First-principles data

crystal; symmetry; functional; threshold energy for strong absorption (10 per micrometer) [eV]; power reflection coefficient at 589 nm [%]; index of refraction n for 589 nm light; Im(ñ) at 589 nm; index of refraction n for 193 nm light; Im(ñ) at 193 nm
Rb2InBiI6; Fm-3m; GW (G₀W₀@r²SCAN); 1.844; 32.88; 3.330; 1.046; 1.715; 0.424